Computed values

compound, symmetry, case, method, calculated band gap Eg [eV]
stibivanite (Sb2VO5), C2/c, spins ferromagnetic, HSEsol, 3.25